{"compound": "the reaction AlCpI2* → AlCpI* + I* on Al/Cu-terminated θ-CuAl2(101)", "method": "rev-vdW-DF2", "Al-I distance in the transition state (breaking bond) [Å]": 3.15, "magnitude of the transition state's imaginary frequency (rigid slab) [cm-1]": 42, "net Bader charge on the adsorbate in the transition state [e]": -0.34, "zero-point correction to the forward barrier [eV]": -0.01}
{"compound": "cleavage of surface-bound AlI into adsorbed Al and I atoms on the Al-terminated (100) facet of NiAl", "method": "rev-vdW-DF2", "Al-I distance in the transition state (breaking bond) [Å]": 3.13, "magnitude of the transition state's imaginary frequency (rigid slab) [cm-1]": 34, "net Bader charge on the adsorbate in the transition state [e]": -0.58, "zero-point correction to the forward barrier [eV]": -0.01}